Simulation summary

According to r2SCAN+rVV10, the ligand transfer F* + AlH(CH3)2 → H* + AlF(CH3)2, which hands H to a top Si atom (originally bonded to 3 O and 1 F) on amorphous-phase SiO₂, θ(F) = 4.1 nm⁻² (surface unit cell of 1.45 nm²) (remark: one patch of a glass that a learned potential made; the surface is metastable, as it has a lower form) has a transition-state Bader charge of the reacting Si atom of 3.31 e, a transition-state Bader charge of the reacting F atom of -0.91 e, a transition-state Bader charge of the reacting Al atom of 2.40 e and a transition-state Bader charge of the reacting H atom of -0.77 e.